Q: What does MACE-MPA-0 (machine-learned potential) give for Ga replacing Si in cobalt disilicide (CoSi$_{2}$) [I4/mmm] ((001)-oriented, in-plane biaxial strain of +1%, 1 of 16 sites doped)?
A: The ΔE$_{sub}$ is 0.51 eV.

Task: estimate the rev-vdW-DF2 result for a (001)-oriented HfTa$_{2}$C$_{3}$ surface [I4/mmm] (13.5 Å slab).
Answer: density of states N(E) averaged over approximately E$_{F}$ ± 0.2 eV 0.324 states/eV per atom

Task: estimate the r2SCAN result for Ga replacing Si (site 1 of 3) in ordered TiGe$_{0.5}$Si$_{1.5}$ [C222] (doped with 5.56% gallium).
Answer: lattice constant a 4.851 Å, lattice parameter b 8.615 Å, unit-cell parameter c 8.350 Å, average distance from the dopant site to its 10 nearest neighbors 2.715 Å and change in cell volume per atom 0.649 %

Task: estimate the LDA result for CrTiCN [P4/mmm] (remark: not the ground state).
Answer: ΔH$_{f}$ -0.85 eV per atom